{"formula": "Ba3CaO4", "sg": "Pm-3m", "xc": "LDA", "G_Hill [GPa]": 44.60, "polycrystalline Young's modulus (Hill) [GPa]": 115.1, "Poisson's ratio from the Hill-averaged bulk and shear moduli": 0.290, "longitudinal sound velocity v_l (polycrystalline) [km/s]": 5.131, "polycrystalline transverse sound velocity [km/s]": 2.789, "Debye temperature derived from elastic moduli [K]": 349.1}
{"formula": "MgZn4Cd3S2Se2Te4", "sg": "P1", "xc": "MACE-MPA-0+D3(BJ) (machine-learned potential)", "G_Hill [GPa]": 17.29, "polycrystalline Young's modulus (Hill) [GPa]": 46.64, "highest Γ-point phonon frequency of the simulation cell [cm⁻¹]": 329.2, "energy relative to the composition-weighted average of Zn2Cd2SSeTe2 and Mg2Zn2SSeTe2 in their P-4 forms [meV per atom]": 2.000, "Poisson's ratio from the Hill-averaged bulk and shear moduli": 0.349, "longitudinal sound velocity v_l (polycrystalline) [km/s]": 3.792}